compound; symmetry; case; method; remark; result
Sn2Ge3; C2; Sb substituting for Sn (next to 2 Ge and 2 Sn), 1 in 12; SOGGA; -; density of states within about 0.4 eV of the Fermi energy 0.188 states/eV per atom
rhombohedral Ti5Nb3C8; R3m; Sc substituting for Ti (site 4 of 5), 20% Sc; HSE06; -; density of states within about 0.4 eV of the Fermi energy 0.191 states/eV per atom
rhombohedral HfMgN2; R-3m; -; PET-OMat-S (machine-learned potential); -; volume 11.3 A^3/atom
orthorhombic Pt8Cr2V; Immm; -; r²SCAN; -; total magnetic moment per atom 0.50 μ_B/atom
Mo6IrCu; Pm-3; neutral Mo-on-Ir antisite, 32-atom cell, from the pure elements; PBEsol; -; ΔEf 0.92 eV
W2MoS5Te; P3m1; As substituting for S (site 2 of 5), 1 in 20; HSE06+D3(BJ); doubtful: it includes the strain energy of another functional's geometry; ΔE_sub 2.06 eV
Ta4AlGe; I422; -; HSE06; -; density of states within about 0.2 eV of the Fermi energy 0.433 states/eV per atom
hexagonal In3CuPd2La3(10-10); P-62m; 13.2 Å film; r²SCAN; -; density of states within about 0.2 eV of the Fermi energy 0.713 states/eV per atom
tetragonal Mn3N2; P4/mmm; Ge substituting for Mn (5-fold site), 1 in 24; MACE-MPA-0 (machine-learned potential); doubtful: this method may have relaxed the cell to another structure than the given one; ΔE_sub 2.64 eV
tetragonal ZnY5(101); P4/mmm; 10.2 Å film; PBEsol; -; "⟨dNN⟩ 3.177 Å; slab thickness d between the centres of the outermost atoms 8.819 Å; shortest interatomic distance d_min 2.974 Å"
V4GaGeC2; P-6m2; (11-20) surface, 7.3 Å film; r²SCAN; -; specific surface energy 2.65 J m⁻²
rhombohedral CrMn4Se8; R-3m; -; LDA; -; "density of states within about 0.4 eV of the Fermi energy 0.493 states/eV per atom; spin polarization near the Fermi level 27.67 %; maximum local spin moment 4.413 μB"
CsNaTe; P4/nmm; (100) surface, 13.1 Å film; MVS; -; electron affinity (EA) 1.18 eV
rhombohedral Ga3In2PSb4; R3m; -; HLE17; -; calculated electronic band gap 0.00 eV
Sn5Ge11; P-4m2; neutral Sn vacancy (site 2 of 3), 32-atom cell, Sn-rich; HSE06; doubtful: it includes the strain energy of another functional's geometry; ΔEf 3.04 eV
orthorhombic MnRbO4(001); Pnma; 3.8 Å film; HSE12s; -; VBM depth below vacuum 8.74 eV
rhombohedral CoLa2Sr2Te2O12; R-3; -; MACE-MPA-0 (machine-learned potential); -; "Voigt–Reuss–Hill shear modulus 45.24 GPa; polycrystalline Young's modulus (Hill) 118.0 GPa; elastic stiffness coefficient c11 189.8 GPa; elastic stiffness coefficient c12 91.79 GPa; elastic stiffness coefficient c13 54.50 GPa; elastic stiffness coefficient c33 144.9 GPa"
half-Heusler RuZrSb(110); -; 6.6 Å film; LDA; doubtful: it includes the strain energy of another functional's geometry; specific surface energy 1.76 J m⁻²
cubic Al2Rh6B(111); Fm-3m; 4.5 Å film; HSE06; -; density of states within about 0.2 eV of the Fermi energy 0.820 states/eV per atom
tetragonal AuRh2La2(100); P4/mbm; 11.1 Å film; HSE06; -; density of states within about 0.2 eV of the Fermi energy 0.352 states/eV per atom
monoclinic Sr2Ba4O5N; C2/c; far pair; LDA; -; "total magnetic moment per cell 2 μB; maximum local spin moment 0.525 μB"
Hf3Ti2In; Cmmm; (010) surface, 13.2 Å film; LDA; -; density of states within about 0.2 eV of the Fermi energy 1.595 states/eV per atom
Cd3ZnS3Te; Cm; (010) surface, 10.3 Å film; HSE06; -; VBM depth below vacuum 6.21 eV
monoclinic HgRbBr3(001); C2/m; 10.2 Å film; WC; -; VBM depth below vacuum 6.36 eV
rhombohedral W4Ti4C5; R3m; B substituting for C (site 2 of 3), 1 in 10; HSE06; -; density of states within about 0.4 eV of the Fermi energy 0.299 states/eV per atom
hexagonal Y3CBi; P63/mmc; -; PBEsol; -; heat of formation -0.61 eV per atom
ZnAu2Mn; -; (110)-oriented film, about 9 Å thick; HSE06; -; workfunction 4.55 eV
tetragonal AlCd2AgSe4(100); I-42m; 6.0 Å film; HISS; -; calculated minimum direct band gap 2.592 eV
monoclinic Ag8Y3(001); C2/m; 10.9 Å film; HSE06; -; workfunction 3.90 eV
orthorhombic In3Sc4N7; Imm2; O substituting for N (site 3 of 7), 1 in 14; PBEsol; -; ΔE_sub -2.44 eV
wolframite-type TaScO4; P2/c; Y substituting for Sc, 1 in 4; r²SCAN+rVV10; -; ΔE_sub -0.12 eV
monoclinic ordered PbS0.75Se0.25(100); P21/m; 7.9 Å film; r²SCAN; -; electron affinity (EA) 3.20 eV